Simulation summary

| Crystal | Space group | Method | Result |
|---|---|---|---|
| SiAsCl | No. 31 | HSE | theoretical minimum direct energy gap 3.01 eV |
| InGe2Se2Br3 | R3m | HSE | theoretical minimum direct energy gap 2.02 eV |
| RbTl4Br5 | No. 123 | HSE | theoretical minimum direct energy gap 2.95 eV |
| antiperovskite Rb3AuO | Pm-3m | r²SCAN | theoretical minimum direct energy gap 0.37 eV |
| PtGeTe | No. 198 | r²SCAN | theoretical minimum direct energy gap 0.73 eV |
| RbAuTe | No. 51 | HSE | theoretical minimum direct energy gap 1.60 eV |
| NiTeO4 | No. 14 | HSE | theoretical minimum direct energy gap 2.59 eV |
| Na2LiI5 | No. 164 | r2SCAN+rVV10 | theoretical minimum direct energy gap 1.51 eV |
| Pb2SnF6 | No. 13 | r²SCAN | theoretical minimum direct energy gap 4.06 eV; theoretical energy gap including spin-orbit interaction 3.58 eV |
| MgMn2Sb2 | P-3m1 | HSE | theoretical minimum direct energy gap 1.20 eV |
| InSiHS | No. 11 | r2SCAN+rVV10 | theoretical minimum direct energy gap 1.46 eV |
| LiMgH3 | No. 161 | HSE | theoretical minimum direct energy gap 5.45 eV |
| CuZn4Te4Br | Cm | HSE | theoretical minimum direct energy gap 2.19 eV |
| CaSb2O4 | No. 12 | HSE | theoretical minimum direct energy gap 4.02 eV |
| Ca2Mn4As3P | C2/m | HSE | theoretical minimum direct energy gap 0.87 eV |
| Sr3Cd3Sb4 | No. 220 | HSE | theoretical minimum direct energy gap 1.20 eV; theoretical energy gap including spin-orbit interaction 0.84 eV |
| Cd(IO3)2 | No. 1 | GGA-PBEsol | theoretical minimum direct energy gap 3.19 eV |
| KGe3NbO9 | No. 188 | HSE | theoretical minimum direct energy gap 5.24 eV |
| TlCa2SbTe4 | No. 65 | HSE | theoretical minimum direct energy gap 0.75 eV |
| SrCaH2F2 | No. 11 | HSE | theoretical minimum direct energy gap 5.80 eV |
| RbScW2O8 | No. 164 | HSE | theoretical minimum direct energy gap 5.82 eV |
| ordered Rb0.5Na0.5Br3 | No. 10 | HSE | theoretical minimum direct energy gap 3.23 eV |
| Na3O(N3) | No. 166 | HSE | theoretical minimum direct energy gap 3.76 eV |
| Ba2CdP2 | Cmc21 | HSE | theoretical minimum direct energy gap 1.40 eV |